rhombohedral InLu3O6 [No. 148] by r2SCAN -> V/N 13.9 Å3/atom
tetragonal CdSe (101) [No. 136], 11.2 Å thick film by PBEsol -> specific surface energy 0.33 J m-2
monoclinic FeCrSb4 (110) [No. 10], 5.5 Å thick film by r2SCAN -> magnetic moment per atom 0.52 μ_B/atom
Na5HCl4 [I4/mmm], (100) surface, 5.9 Å film by HISS -> IP 5.65 eV
Al3Au3La, thin (100)-oriented layer, thickness: approx. 9 Å, indexing: ordered cell, substitution: Ga for outermost Al by r2SCAN -> electron work function 4.04 eV
cubic InTi3 [No. 221] by PBEsol+DMFT -> largest long-lived d-shell local moment in the paramagnetic state 0.296 μB, highest instantaneous on-site magnetic moment of the d electrons 1.699 μB, quasiparticle mass enhancement 1.320
CoCu3In6 [P3m1], (11-20) surface, 8.9 Å film by PBEsol -> specific surface energy 0.82 J m-2
orthorhombic NiPdTe (010) [No. 62], 5.6 Å thick film by TM -> electron work function 4.63 eV
monoclinic BiSbSe2Te [No. 11] by HSE06+D3 -> V/N 30.1 Å3/atom
rhombohedral AgPd3Se6 [No. 146], Br_{Se} center (site 1 of 2), 1/24 substitution by N12 (remark: doubtful) -> electronic DOS in a window of about ±0.4 eV centered on the Fermi energy 0.493 states/eV per atom
rhombohedral PbZnF6 (10-10) [No. 148], 7.6 Å thick film by r2SCAN -> ⟨dNN⟩ 1.975 Å, slab thickness between the outermost nuclei 8.661 Å, shortest interatomic distance 1.760 Å
Co3Si [P63/mmc], Mg substituting for Si, 1 in 6 by r2SCAN -> spin polarisation near the Fermi level -62.59 %, total spin moment per cell 24.62 μB, max. atomic spin moment ms 1.515 μB
AgSn [I4/m] by N12 (remark: doubtful: it includes the strain energy of another functional's geometry) -> formation energy 0.01 eV per atom
orthorhombic AuPt [No. 59] by r2SCAN -> electronic DOS in a window of about ±0.4 eV centered on the Fermi energy 0.914 states/eV per atom, Voigt–Reuss–Hill shear modulus 36.06 GPa, modulus of elasticity (Hill average) 102.2 GPa, VRH Poisson's ratio 0.416, longitudinal sound velocity vl (polycrystalline) 3.555 km s⁻¹, transverse elastic wave velocity in the polycrystal 1.346 km s⁻¹
trigonal PtRbCsC2 [No. 156], neutral C_{i} center, 30-atom supercell, elemental reference states by OFR2 (remark: doubtful: it includes the strain energy of another functional's geometry) -> defect formation energy 2.58 eV
monoclinic Sn2Si3C2Ge3 [No. 5], In_{Sn} center, 1/6 substitution by r2SCAN+rVV10 -> energy of substitution 0.32 eV